Calculated properties

Task: estimate the DFT (PBEsol) result for barium platinum antimonide (BaPt2Sb2) (C2/m, monoclinic) (remark: without LO-TO splitting).
Answer: highest phonon wavenumber at q = 0 (without LO–TO splitting) 176 cm-1

Task: estimate the SevenNet-0 (machine-learned potential) result for PdZn8 (I4/mmm) (remark: without LO-TO splitting).
Answer: highest phonon wavenumber at q = 0 (without LO–TO splitting) 151 cm-1

Q: What does DFT (PBEsol) give for intermetallic AgZnGa (I4mm, tetragonal) (remark: without LO-TO splitting)?
A: The highest phonon wavenumber at q = 0 (without LO–TO splitting) is 184 cm-1.

Task: estimate the DFT (PBEsol) result for intermetallic MgRhNiIn (F-43m, cubic) (remark: without LO-TO splitting).
Answer: highest phonon wavenumber at q = 0 (without LO–TO splitting) 286 cm-1